Calculated properties

Calculations on silicon substituting for indium near the interface of amorphous Al₂O₃ on amorphous In₃GaZn₂O₈ (2.3 Å into the amorphous In3GaZn2O8 from interface 1) with r2SCAN meta-GGA (remark: one site in one model; shallow levels aren't counted) yield a charge state stable throughout the band gap of amorphous In₃GaZn₂O₈ of 1 e. With TASK, we obtain for an O vacancy with added 2 F near the interface of amorphous HfO2 on amorphous In3GaZn2O8 (0.1 Å into the amorphous HfO2 from interface 1) (remark: one site in one model; shallow levels aren't counted) a charge state stable throughout the band gap of amorphous In₃GaZn₂O₈ of 0.00 e.